First-principles data

## In2SnSi3O11 (space group P1)
DD-r2SCANH results
computed smallest direct gap: 5.859 eV

## TlK₂InCl₄ (space group P2/m, no. 10)
DD-RSH-CAM results
computed smallest direct gap: 5.317 eV

## PbGe₂Cl₆ (space group C2/m, no. 12)
HSE06 results
computed smallest direct gap: 3.833 eV

## hexagonal CaH₂, P63/mmc starting geometry
PBEsol+D3 results
computed smallest direct gap: 2.001 eV